{"formula": "Ti₃CuAg₂Al₉", "sg": "R3", "xc": "DFT-PBEsol", "DOS within ~0.4 eV of E_F [states/eV per atom]": 0.605, "mixing energy relative to TiCuAl₃ and TiAgAl₃ in the P3m1 structure [meV/atom]": 3.438}
{"formula": "MgHfBi", "sg": "I4/mmm", "xc": "DFT (LDA)", "DOS within ~0.4 eV of E_F [states/eV per atom]": 0.448}
{"formula": "Sr2Co2O5", "sg": "Cm", "case": "Rh substituting for Co (site 1 of 2), 1 in 8", "xc": "DFT-PBEsol", "DOS within ~0.4 eV of E_F [states/eV per atom]": 0.586, "near-E_F spin polarization [%]": -49.03, "total spin magnetic moment of the cell [μ_B]": 15.76, "maximum site-projected spin moment [μ_B]": 2.330}
{"formula": "SrNbO3", "sg": "R-3c", "case": "neutral O vacancy, 40-atom cell", "xc": "DFT-HSE06", "DOS within ~0.4 eV of E_F [states/eV per atom]": 0.253}